DFT results

Task: estimate the N12 result for a Cl(O) center in ilmenite NiO3Ti (1 of 24 replaced) (remark: not the ground state).
Answer: net spin moment of the cell 15 μB and largest spin moment on one atom 1.445 μB

Q: What does r2SCAN give for a Ru(Si) center in N2Si [No. 205] (1 of 16 replaced)?
A: The net spin moment of the cell is 2 μB.

Task: estimate the PBEsol result for a Fe(Pt) center in NiAs-type PtSn (1 of 16 replaced) (remark: doubtful).
Answer: net spin moment of the cell 1.575 μB

Task: estimate the r2SCAN result for a Ge(B) center in BCa3O3Sb [No. 194] (1 of 6 replaced).
Answer: net spin moment of the cell 1 μB and largest spin moment on one atom 0.104 μB

Q: What does PBEsol+D3(BJ) give for a neutral Ag vacancy in KAgF4 [I4/mcm] (24-atom cell)?
A: The net spin moment of the cell is 2.997 μB and the largest spin moment on one atom is 0.546 μB.

Task: estimate the GAM result for a Zr(Y) center in HOSY [No. 11] (1 of 8 replaced).
Answer: net spin moment of the cell 0.999 μB and largest spin moment on one atom 0.595 μB

Q: What does TASK give for a F(O) center (site 2 of 4) in JBW zeolite O2Si (1 of 24 replaced)?
A: The net spin moment of the cell is 1 μB.

Q: What does PBEsol give for a neutral Ge vacancy (site 2 of 2) in HfTiGe2O8 [P2] (24-atom cell)?
A: The net spin moment of the cell is 4 μB and the largest spin moment on one atom is 0.667 μB.

Task: estimate the r2SCAN result for W substituting for In in chalcopyrite AgInSe2 [I-42d] (1 in 8) (remark: doubtful).
Answer: net spin moment of the cell 1.074 μB and largest spin moment on one atom 0.711 μB

Q: What does vdW-DF2 give for Te substituting for Cu (site 2 of 2) in kesterite Cu2ZnGeS4 [I-4] (1 in 8)?
A: The net spin moment of the cell is 0.996 μB and the largest spin moment on one atom is 0.313 μB.

Q: What does r2SCAN+rVV10 give for a Sn(V) center in NiO4V [No. 74] (1 of 6 replaced)?
A: The net spin moment of the cell is 5 μB and the largest spin moment on one atom is 0.888 μB.

Task: estimate the HSE06+D3(BJ) result for a Mo(Ti)⁰ center (6-fold site) in ordered TiMoS3.5Te0.5 [No. 156] (periodic cell with 36 atoms) (remark: doubtful).
Answer: net spin moment of the cell 2.99 μB

Q: What does r2SCAN+rVV10 give for a Ti(Mn) center in Mn2O5Sr2 [No. 55] (1 of 8 replaced) (remark: not the ground state)?
A: The net spin moment of the cell is 29 μB and the largest spin moment on one atom is 3.640 μB.

Q: What does PBEsol give for an In(Sn) center (site 3 of 3) in Mn6ScSn6 [No. 191] (1 of 18 replaced)?
A: The net spin moment of the cell is 37.55 μB and the largest spin moment on one atom is 2.288 μB.

Q: What does PBEsol+D3(BJ) give for Zn substituting for Al (site 2 of 4) in Al2TeSe [P3m1] (1 in 16) (remark: doubtful: the moment doesn't fit the electron count, so bands are partly filled on this k-mesh)?
A: The net spin moment of the cell is 0.529 μB and the largest spin moment on one atom is 0.020 μB.

Q: What does PBEsol give for a Sb(Te) center (next to 4 Cd) in Cd5MgS4Te2 [No. 156] (1 of 8 replaced) (remark: doubtful: the moment doesn't fit the electron count, so bands are partly filled on this k-mesh)?
A: The net spin moment of the cell is 0.584 μB and the largest spin moment on one atom is 0.153 μB.

Task: estimate the r2SCAN result for a Si(Li) center in trigonal LiNbO3 (12.5% Si substitution).
Answer: net spin moment of the cell 3 μB and largest spin moment on one atom 0.266 μB

Task: estimate the MS1 result for a Ta(Y) center in β-O7Si2Y2 (1 of 6 replaced).
Answer: net spin moment of the cell 1.999 μB and largest spin moment on one atom 1.395 μB

Task: estimate the LDA result for As substituting for Se (site 1 of 5) in HfSSe [P1] (1 in 10) (remark: doubtful).
Answer: net spin moment of the cell 0.001 μB and largest spin moment on one atom 0.000 μB

Q: What does PBEsol give for a Mn(Hf)⁰ center in HfMn2Nb [No. 225] (periodic cell with 32 atoms) (remark: doubtful)?
A: The net spin moment of the cell is 2.588 μB.

Task: estimate the LDA result for a neutral N vacancy in K3H2GeNO3 [P-1] (40-atom cell) (remark: doubtful: the moment doesn't fit the electron count, so bands are partly filled on this k-mesh).
Answer: net spin moment of the cell 0.845 μB and largest spin moment on one atom 0.208 μB

Q: What does r2SCAN+rVV10 give for a Ni(Ag) center in AgAlTe2 [No. 122] (1 of 8 replaced)?
A: The net spin moment of the cell is 1 μB and the largest spin moment on one atom is 0.866 μB.

Task: estimate the r2SCAN+D3(BJ) result for a V(Zn)⁰ center (site 1 of 3) in ordered Mg0.125Cd0.5Zn0.375O [No. 156] (periodic cell with 48 atoms).
Answer: net spin moment of the cell 1.995 μB and largest spin moment on one atom 0.635 μB

Task: estimate the r2SCAN result for an Ag(Hf) center in cotunnite HfO2 [No. 62] (1 of 8 replaced).
Answer: net spin moment of the cell 1 μB and largest spin moment on one atom 0.270 μB

Task: estimate the HISS result for an As(Te) center (site 3 of 4) in MgS3Te4Zn6 [No. 8] (1 of 12 replaced) (remark: doubtful).
Answer: net spin moment of the cell 1 μB

Q: What does r2SCAN+rVV10 give for a neutral Rb vacancy in Rb2PbTe2 [Ibam] (30-atom cell)?
A: The net spin moment of the cell is 0.983 μB and the largest spin moment on one atom is 0.133 μB.

Task: estimate the r2SCAN+D3(BJ) result for a neutral P vacancy (site 2 of 5) in Al8P7As [Amm2] (32-atom cell) (remark: doubtful).
Answer: net spin moment of the cell 1 μB

Q: What does rVV10 give for an As(Se) center in BSSe [No. 2] (1 of 12 replaced)?
A: The net spin moment of the cell is 1 μB and the largest spin moment on one atom is 0.178 μB.

Q: What does r2SCAN+rVV10 give for Mn substituting for Cd in Cu2CdSnTe4 [I-42m] (1 in 4)?
A: The net spin moment of the cell is 4.999 μB and the largest spin moment on one atom is 4.462 μB.

Task: estimate the optB88-vdW result for a H(i)⁰ center in CdCsLiO2 [No. 12] (periodic cell with 30 atoms) (remark: doubtful).
Answer: net spin moment of the cell 0.176 μB and largest spin moment on one atom 0.011 μB

Task: estimate the PBEsol result for an As(i)⁰ center in As6BaSr8 [No. 148] (periodic cell with 30 atoms) (remark: doubtful: the moment doesn't fit the electron count, so bands are partly filled on this k-mesh).
Answer: net spin moment of the cell 0.771 μB and largest spin moment on one atom 0.130 μB

Q: What does HSE12s give for a H(i)⁰ center in CaNi8 [No. 139] (periodic cell with 27 atoms)?
A: The net spin moment of the cell is 20.48 μB and the largest spin moment on one atom is 0.988 μB.